Within transition-state theory on r2SCAN+rVV10, one NH3 molecule in organosilicate glass (SiCOH) with two methyl groups to three Si (modelled as Si27C18O45H54) (remark: not checked against measurements; the glass is a bond-switching model; uncertain by an order of magnitude or more; a real film may be far more permeable; in some cells a lower path may be missing, or what the saddle joins is unconfirmed, or the barrier is only a lower bound for its path, or the top is approximate, as no saddle converged) is found to have a median log10 gas permeability over 5 cells (mol·m⁻¹·s⁻¹·Pa⁻¹, dilute limit, 25 °C) of -15.2, a median log10 gas permeability over 5 cells (mol·m⁻¹·s⁻¹·Pa⁻¹, dilute limit, 200 °C) of -15.1 and a median log10 gas permeability over 5 cells (mol·m⁻¹·s⁻¹·Pa⁻¹, dilute limit, 400 °C) of -15.0.